First-principles data

formula & space group & theory & result & experiment \\
\hline
LiBeSb & P63mc & r2SCAN+rVV10, without spin-orbit coupling & mean electron mass 0.36 electron masses & - \\
BaPdSi & P2_13, cubic & r²SCAN & spin polarisation of the current, negative for the minority spin 0.0 %; lowest plasma frequency of any direction 2.26 eV; highest plasma frequency of any direction 2.26 eV; resistivity times mean free path 46.1 10⁻¹⁶ Ω m²; resistivity times mean free path, along the best axis 46.1 10⁻¹⁶ Ω m²; resistivity times mean free path, along the worst axis 46.1 10⁻¹⁶ Ω m² & - \\
Ca3PbF8 & Pm-3m, cubic & HSE & energy of formation -3.64 eV per atom & - \\
Zr3Al & Pm-3m & r²SCAN & resistivity at 300 K 36.5 μΩ cm & resistivity = 93 μΩ cm (293 K) \\